First-principles data

Crystal	Case	Functional	Remark	Mean nearest-neighbor distance of Ce [Å]	Shortest nearest-neighbor distance of Ce [Å]	Longest nearest-neighbor distance of Ce [Å]	Displacement of Ce from the lattice site [Å]	Mean nearest-neighbor distance of the replaced atom in the undoped host [Å]
SnO2 (P42/mnm) at a substitutional Ce doping level of 8.6×10²⁰/cm³ (3.12% of Sn positions)	periodic array of neutral dopants, at the undoped r2SCAN lattice, site symmetry mmm	r2SCAN	not checked against measurements	2.205	2.177	2.219	0.00	2.064